Calculated properties

| compound | symmetry | functional | result |
|---|---|---|---|
| K3Ba2WO6 | P-1 | r2SCAN+U | minimum W–O interatomic distance 1.94 Å; minimum Ba–O interatomic distance 2.61 Å; minimum K–O interatomic distance 2.62 Å |
| N<sub>2</sub>TeTh<sub>2</sub> | I4/mmm | r2SCAN shifted to the HSE06 gap | long-wavelength refractive index 2.86; electronic contribution to the dielectric constant 8.16; refractive index at 589 nm 3.12; Δn(λ → ∞) 0.169; birefringence at a wavelength of 589 nm 0.273; absorption threshold for vertical transitions at α = 1 μm⁻¹ 2.45 eV |
| CoFe<sub>4</sub>V | P4/mmm | r²SCAN | bare conduction-electron plasma energy E<sub>p</sub> 4.51 eV; unscreened plasma energy (minimum over polarisation directions) 4.32 eV; lowest volume plasmon energy E<sub>p</sub> 7.07 eV; solar energy absorption of an opaque layer 40 %; visible light transmittance of a 10 nm film 20 %; spectral extent of optical hyperbolicity 0.00 eV |
| Al<sub>3</sub>Ti<sub>2</sub>Zr | Cmmm | r²SCAN | plasma frequency ω<sub>p</sub> 3.72 eV; rms Fermi velocity ⟨v_F²⟩^(1/2) 4.41 ×10⁵ m/s; product of resistivity and mean free path 16.5 ×10⁻¹⁶ Ω m²; smallest intraband plasma frequency 2.97 eV; largest intraband plasma frequency 4.15 eV; ρλ product along the best axis 13.3 ×10⁻¹⁶ Ω m² |
| LuNi<sub>2</sub>Si<sub>2</sub> | I4/mmm | r²SCAN | bulk modulus B<sub>0</sub> 153 GPa |
| F<sub>11</sub>Fe<sub>6</sub>O | P1 | r2SCAN+U | average Fe Bader charge 1.67 e; average O Bader charge -1.22 e; average F Bader charge -0.80 e |
| CoGeSe | P2<sub>1</sub> | r2SCAN shifted to the HSE06 gap | long-wavelength refractive index 4.85; electronic contribution to the dielectric constant 23.5; refractive index at 589 nm 4.86; Δn(λ → ∞) 0.140; birefringence at a wavelength of 589 nm 0.337; absorption threshold for vertical transitions at α = 1 μm⁻¹ 0.87 eV |
| Ge<sub>2</sub>PdYZn | I-4m2 | r²SCAN | real part of the dielectric function at 633 nm -0.10; Im(ε) at 633 nm 17 |
| Sr2MgIn8 | P4/mmm | r²SCAN | G-modulus 19.4 GPa; Young's modulus (Y) 49.6 GPa; Poisson's ratio 0.28; crystallographic density D<sub>x</sub> 6.07 g/cc; bulk modulus under hydrostatic loading 37.1 GPa; elastic anisotropy index Aᵁ 0.56 |
| AgGa<sub>2</sub>La<sub>3</sub> | P4/mmm | r²SCAN | CIELAB lightness L* 83; redness (a*) -3; CIELAB yellow-blue coordinate b* 4; CIELAB chroma C* 5 |
| BaCd<sub>2</sub>F<sub>8</sub>Sr | I-4 | r²SCAN | minimum Cd–F interatomic distance 2.22 Å; minimum Sr–F interatomic distance 2.50 Å; minimum Ba–F interatomic distance 2.60 Å |
| Y6Au2TeSe3 | C2/m | r2SCAN+rVV10 | spectral reflectance R(λ) at 450 nm 26 %; spectral reflectance R(λ) at 550 nm 36 %; spectral reflectance R(λ) at 633 nm 39 %; spectral reflectance R(λ) at 650 nm 40 % |